First-principles data

According to r2SCAN meta-GGA, a Ga atom (bonded to 4 O at 1.85 to 1.92 Å) in InGaZnO₄ in a low-density amorphous state at 5.53 g/cm³ (defect-free, melt-quenched sample 2) (remark: such values missed their lab check; a learned potential made the glass) has a quadrupole coupling C_Q of ⁷¹Ga of -14.2 MHz and a field-gradient asymmetry η of 0.82.